Simulation summary

When Ni2RuRh (Cm) is calculated with r²SCAN, the density of states at the Fermi level is 1.02 per eV per atom.
We ran r2SCAN + SOC on C8H7BrO2 (P2_1) and found that its valence-band spin splitting Δv is 0.00 meV and its spin-orbit-induced spin splitting in the conduction band is 0.00 meV.
When GaY5Te4 (I4/m) is calculated with r2SCAN+rVV10, the partial DOS of Y 4d states at EF per eV and Y atom is 0.58, the partial DOS of Ga 4s states at EF per eV and Ga atom is 0.004, the partial DOS of Ga 4p states at EF per eV and Ga atom is 0.17, the partial DOS of Te 5s states at EF per eV and Te atom is 0.004 and the partial DOS of Te 5p states at EF per eV and Te atom is 0.063.
When Au5Ag4Pd (P4/mmm) is calculated with r²SCAN (remark: metallic, and in good metals electrons carry most of the heat), the Pugh's ratio B/G is 4.98, the vl is 3.39 km s⁻¹, the sound velocity vT (shear mode) is 1.35 km s⁻¹, the average acoustic velocity is 1.53 km s⁻¹, the T_Debye is 177 K and the glass limit of κ_lat is 0.51 W/mK.
We ran r²SCAN on Be13Sc (Fm-3c) and found that its average Sc Bader charge is 1.58 e and its average Be Bader charge is -0.12 e.
When SrZnSi2 (Pnma) is calculated with r²SCAN, the average Sr Bader charge is 1.34 e, the average Zn Bader charge is 0.08 e and the average Si Bader charge is -0.71 e.
When SnZn11 (I4_1/amd) is calculated with r²SCAN, the principal component of the electric field gradient at the tin site is -5.39 ×10²¹ V/m² and the η of the EFG at Sn is 0.00.
When Co4PdAl5 (P4/mmm) is calculated with r²SCAN (remark: metallic, and in good metals electrons carry most of the heat), the Pugh's ratio B/G is 1.64, the vl is 6.96 km s⁻¹, the sound velocity vT (shear mode) is 4.04 km s⁻¹, the average acoustic velocity is 4.48 km s⁻¹, the T_Debye is 583 K and the glass limit of κ_lat is 1.6 W/mK.